Calculated properties

When Al substituting for C at the 30° Shockley partial in carbon (space group Fd-3m, no. 227) (Burgers vector 1/6⟨112⟩, line along ⟨110⟩, glide plane (111), core structure: glide set, with its core atoms paired along the line, one defect per 10.1 Å of line) is calculated with r2SCAN meta-GGA, the shortest bond length of Al at the dislocation core in the -1 charge state is 1.77 Å, the net atomic charge of Al at the dislocation core from Löwdin population analysis, charge state -1 is 1.02 e, the distance r from the core center, most stable site, charge state -1 is 1.8 Å and the excess Voronoi volume of its most stable site in the clean dislocation core, for charge state -1 is 8.4 %.